{"compound": "Cu1 Pt8", "space_group": "I4/mmm", "method": "r2SCAN", "density of states within about 0.2 eV of the Fermi level [states/eV per atom]": 1.137}
{"compound": "Ga2 In1 P3", "space_group": "Cmc2_1", "system": "(100) biaxial strain, ε = +1.2%", "method": "MS1", "calculated band gap [eV]": 1.49}
{"compound": "Ba1 C2 Mg1 N4", "space_group": "P2/m", "method": "PBEsol", "highest zone-centre vibration of the computed cell [cm⁻¹]": 2094}
{"compound": "Cd5STe4", "space_group": "R3m", "method": "DD-r2SCANH", "calculated smallest direct gap [eV]": 1.424}
{"compound": "ordered YScSe1.5S0.5", "space_group": "Pm", "system": "(001) biaxial strain, ε = -2%", "method": "PET-OMat-S (machine-learned potential)", "energy relative to the unstrained cell [meV/atom]": 6.852, "mean in-plane stress, positive in tension [GPa]": -2.491}
{"compound": "ordered Mg0.2Cd0.8S", "space_group": "I-4m2", "method": "PBEsol", "volume [Å³ per atom]": 24.3}
{"compound": "Sc2NiAl", "space_group": "P4/mmm", "method": "PBEsol", "volume [Å³ per atom]": 17.1}
{"compound": "C15 CsBi2", "method": "WC", "formation energy [eV per atom]": -0.33}
{"compound": "YSc3Al2N6", "space_group": "P2/m", "method": "r2SCAN", "electron effective mass [electron masses]": 0.28}
{"compound": "Lu2 Pd1 Pt1", "space_group": "Fm-3m", "method": "OFR2", "remark": "doubtful", "mean Fermi velocity [10⁵ m/s]": 7.508}
{"compound": "MoZn2Al", "space_group": "P4/mmm", "system": "+1.5% shear strain between [100] and [001]", "method": "LDA", "density of states within about 0.2 eV of the Fermi level [states/eV per atom]": 0.646, "mean Fermi velocity [10⁵ m/s]": 3.384, "energy relative to the unstrained cell [meV/atom]": 1.061, "shear stress [GPa]": 1.644}
{"compound": "ZrCoNiSi2", "space_group": "I-4m2", "system": "+2% uniaxial strain along [001], other dimensions held", "method": "PBEsol", "lowest optical phonon at the zone centre (negative if imaginary) [cm⁻¹]": 167.5}
{"compound": "zinc-blende SrO", "space_group": "F-43m", "method": "HSE06", "calculated band gap [eV]": 3.87, "experimental value": "SrO (Fm-3m): band gap = 6.0 eV"}
{"compound": "Cu1 Ga1 Pd2", "space_group": "Fm-3m", "method": "HSE06", "volume [Å³ per atom]": 13.8}
{"compound": "Fe2 Ge4 Ir1 Ru1 Sr2", "space_group": "C222", "method": "r2SCAN", "density [g/cm³]": 7.691, "mean distance to the nearest neighbour [Å]": 2.608, "lattice constant a [Å]": 5.815, "lattice constant b [Å]": 11.13, "lattice constant c [Å]": 5.811, "mean distance from Ru to its 4 nearest neighbours [Å]": 2.445}
{"compound": "CaC2-type SrC2", "system": "(110) biaxial strain, ε = -1.2%", "method": "GLLB-SC", "calculated band gap [eV]": 3.69}
{"compound": "Cu3AlS4", "space_group": "I-42m", "system": "+2.25% uniaxial strain along [001], other dimensions held", "method": "r2SCAN", "lowest optical phonon at the zone centre (negative if imaginary) [cm⁻¹]": 97.79}
{"compound": "SrAl2Te4", "space_group": "I422", "method": "r2SCAN", "volume [Å³ per atom]": 33.9}
{"compound": "Al3 La1 Pt4", "space_group": "R-3m", "system": "(11-20) biaxial strain, ε = +0.75%", "method": "PBEsol", "lowest optical phonon at the zone centre (negative if imaginary) [cm⁻¹]": 64.84}
{"compound": "In1 Sc2 Zr1", "space_group": "P4/mmm", "system": "(001) biaxial strain, ε = +2%", "method": "r2SCAN+D3(BJ)-ATM", "volume [Å³ per atom]": 23.1}
{"compound": "Ni2 Ta3", "space_group": "I4/mmm", "method": "EAM (force field)", "volume [Å³ per atom]": 15.1}
{"compound": "Ca2 La1 Nb1 O6", "space_group": "R3", "system": "(0001) biaxial strain, ε = +2%", "method": "r2SCAN", "lowest optical phonon at the zone centre (negative if imaginary) [cm⁻¹]": 129.6, "mean electronic relative permittivity": 4.156, "long-wavelength refractive index (mean over directions)": 2.039, "birefringence (extraordinary less ordinary index)": -0.069}
{"compound": "ordered K2RbAu2Br0.5Cl0.5", "space_group": "I-4m2", "method": "PBEsol+D3(BJ)", "remark": "doubtful: it includes the strain energy of another functional's geometry", "formation energy [eV per atom]": -0.69}
{"compound": "Ti4PtS5Se5", "space_group": "P3m1", "method": "r2SCAN+rVV10", "density [g/cm³]": 5.025, "mean distance to the nearest neighbour [Å]": 2.468, "lattice constant a [Å]": 3.509, "lattice constant c [Å]": 29.19, "mean distance from the Pt site to its 6 nearest neighbours [Å]": 2.429}
{"compound": "As1 Pd1 Sb1", "space_group": "Pmn2_1", "system": "+1.6% biaxial (001) strain at constant perpendicular cell length", "method": "r2SCAN+SOC", "density of states within about 0.2 eV of the Fermi level [states/eV per atom]": 0.373, "energy relative to the unstrained cell [meV/atom]": 7.764, "mean in-plane stress, positive in tension [GPa]": 3.516}
{"compound": "Ag1 Ru1 V1 Zn1", "space_group": "F-43m", "method": "MACE-MPA-0 (machine-learned potential)", "volume [Å³ per atom]": 14.5}
{"compound": "ordered Ba0.5Sr1.5Au2Sn", "space_group": "C2", "method": "PBEsol", "volume [Å³ per atom]": 27.2}
{"compound": "Al4 As3 Ga1 N2", "space_group": "I-4m2", "method": "r2SCAN", "volume [Å³ per atom]": 16.8}
{"compound": "Cs1 Pb1 Rb1 S4 Th1", "space_group": "P2/m", "method": "mBEEF", "calculated band gap [eV]": 2.60}
{"compound": "ordered RbAlSi0.5Ge0.5", "space_group": "Amm2", "method": "r2SCAN", "lattice constant a [Å]": 11.67, "density [g/cm³]": 2.937, "mean distance to the nearest neighbour [Å]": 2.914, "mean distance from Al to its 3 nearest neighbours [Å]": 2.464}
{"compound": "EuRuIrGe2", "space_group": "F222", "method": "PBEsol", "lattice constant a [Å]": 5.926, "lattice constant b [Å]": 5.925, "lattice constant c [Å]": 10.20, "density [g/cm³]": 10.95, "mean distance to the nearest neighbour [Å]": 2.595, "mean distance from Eu to its 22 nearest neighbours [Å]": 3.485}
{"compound": "Cd2 Hf1 O6 Sn1", "space_group": "R3", "system": "(0001) biaxial strain, ε = -3%", "method": "optB88-vdW", "calculated band gap [eV]": 2.20}